* Ca2NiIn8 (space group P4/mmm): r2SCAN plasma energy ħω_p 5.23 eV, root-mean-square Fermi velocity 7.72 ×10⁵ m/s, ρ0 × λ 15.1 ×10⁻¹⁶ Ω m², lowest Drude plasma frequency 4.34 eV, maximum Drude plasma frequency 5.63 eV, product of resistivity and electron mean free path along the most favourable axis 13.5 ×10⁻¹⁶ Ω m²
* Al3Cu2NiScZr2 (space group No. 38): r2SCAN plasma energy ħω_p 3.01 eV, root-mean-square Fermi velocity 3.12 ×10⁵ m/s, ρ0 × λ 17.9 ×10⁻¹⁶ Ω m², lowest Drude plasma frequency 2.62 eV, maximum Drude plasma frequency 3.52 eV, product of resistivity and electron mean free path along the most favourable axis 13.2 ×10⁻¹⁶ Ω m²
* AuGaPd (space group No. 189): r2SCAN plasma energy ħω_p 5.65 eV, root-mean-square Fermi velocity 10.3 ×10⁵ m/s, ρ0 × λ 16.2 ×10⁻¹⁶ Ω m², lowest Drude plasma frequency 5.45 eV, maximum Drude plasma frequency 6.03 eV, product of resistivity and electron mean free path along the most favourable axis 13.9 ×10⁻¹⁶ Ω m²
* AgPt2O6 (space group P-31m): r2SCAN plasma energy ħω_p 1.41 eV, root-mean-square Fermi velocity 1.30 ×10⁵ m/s, ρ0 × λ 35.5 ×10⁻¹⁶ Ω m², lowest Drude plasma frequency 1.39 eV, maximum Drude plasma frequency 1.45 eV, product of resistivity and electron mean free path along the most favourable axis 34.5 ×10⁻¹⁶ Ω m²
* AsPd2SbSr (space group No. 139): r2SCAN plasma energy ħω_p 3.79 eV, root-mean-square Fermi velocity 5.73 ×10⁵ m/s, ρ0 × λ 21.7 ×10⁻¹⁶ Ω m², lowest Drude plasma frequency 1.95 eV, maximum Drude plasma frequency 4.44 eV, product of resistivity and electron mean free path along the most favourable axis 16.1 ×10⁻¹⁶ Ω m²
* Ga4InMg3 (space group No. 51): r2SCAN plasma energy ħω_p 7.33 eV, root-mean-square Fermi velocity 10.3 ×10⁵ m/s, ρ0 × λ 10.1 ×10⁻¹⁶ Ω m², lowest Drude plasma frequency 6.65 eV, maximum Drude plasma frequency 7.98 eV, product of resistivity and electron mean free path along the most favourable axis 8.99 ×10⁻¹⁶ Ω m²
* MgPd5Zn6 (space group No. 71): r2SCAN plasma energy ħω_p 6.12 eV, root-mean-square Fermi velocity 7.78 ×10⁵ m/s, ρ0 × λ 11.0 ×10⁻¹⁶ Ω m², lowest Drude plasma frequency 5.25 eV, maximum Drude plasma frequency 7.13 eV, product of resistivity and electron mean free path along the most favourable axis 9.12 ×10⁻¹⁶ Ω m²
* Ag5Zn2Sn (space group I4/mmm): r2SCAN plasma energy ħω_p 7.12 eV, root-mean-square Fermi velocity 11.7 ×10⁵ m/s, ρ0 × λ 11.7 ×10⁻¹⁶ Ω m², lowest Drude plasma frequency 6.85 eV, maximum Drude plasma frequency 7.25 eV, product of resistivity and electron mean free path along the most favourable axis 11.3 ×10⁻¹⁶ Ω m²
* IrBi3 (space group Im-3): r²SCAN+rVV10 plasma energy ħω_p 0.86 eV, root-mean-square Fermi velocity 4.09 ×10⁵ m/s, ρ0 × λ 309 ×10⁻¹⁶ Ω m²
* Pt6SnTe2 (space group I4mm): r2SCAN plasma energy ħω_p 2.85 eV, root-mean-square Fermi velocity 4.35 ×10⁵ m/s, ρ0 × λ 27.9 ×10⁻¹⁶ Ω m², lowest Drude plasma frequency 1.19 eV, maximum Drude plasma frequency 3.39 eV, product of resistivity and electron mean free path along the most favourable axis 20.0 ×10⁻¹⁶ Ω m²
* NiS8Ta4 (space group No. 194): r2SCAN plasma energy ħω_p 1.33 eV, root-mean-square Fermi velocity 2.11 ×10⁵ m/s, ρ0 × λ 61.8 ×10⁻¹⁶ Ω m², lowest Drude plasma frequency 0.81 eV, maximum Drude plasma frequency 1.53 eV, product of resistivity and electron mean free path along the most favourable axis 47.7 ×10⁻¹⁶ Ω m²
* Sc2IrPd3Ge4 (space group P-4m2): r2SCAN plasma energy ħω_p 4.04 eV, root-mean-square Fermi velocity 4.57 ×10⁵ m/s, ρ0 × λ 15.4 ×10⁻¹⁶ Ω m², lowest Drude plasma frequency 3.85 eV, maximum Drude plasma frequency 4.13 eV, product of resistivity and electron mean free path along the most favourable axis 15.2 ×10⁻¹⁶ Ω m²
* Cu9Hf2Zr (space group No. 166): r2SCAN plasma energy ħω_p 3.57 eV, root-mean-square Fermi velocity 3.14 ×10⁵ m/s, ρ0 × λ 13.0 ×10⁻¹⁶ Ω m², lowest Drude plasma frequency 3.01 eV, maximum Drude plasma frequency 3.82 eV, product of resistivity and electron mean free path along the most favourable axis 10.8 ×10⁻¹⁶ Ω m²
* Al5LaPt3 (space group No. 62): r2SCAN plasma energy ħω_p 4.09 eV, root-mean-square Fermi velocity 5.66 ×10⁵ m/s, ρ0 × λ 17.7 ×10⁻¹⁶ Ω m², lowest Drude plasma frequency 2.79 eV, maximum Drude plasma frequency 5.89 eV, product of resistivity and electron mean free path along the most favourable axis 9.23 ×10⁻¹⁶ Ω m²
* Li2Pd3Ag4 (space group C2/m): r2SCAN plasma energy ħω_p 5.25 eV, root-mean-square Fermi velocity 7.57 ×10⁵ m/s, ρ0 × λ 14.4 ×10⁻¹⁶ Ω m², lowest Drude plasma frequency 4.86 eV, maximum Drude plasma frequency 5.65 eV, product of resistivity and electron mean free path along the most favourable axis 12.9 ×10⁻¹⁶ Ω m²
* Ge7Ru2Y3 (space group No. 65): r2SCAN plasma energy ħω_p 3.55 eV, root-mean-square Fermi velocity 5.16 ×10⁵ m/s, ρ0 × λ 21.6 ×10⁻¹⁶ Ω m², lowest Drude plasma frequency 2.08 eV, maximum Drude plasma frequency 4.37 eV, product of resistivity and electron mean free path along the most favourable axis 14.5 ×10⁻¹⁶ Ω m²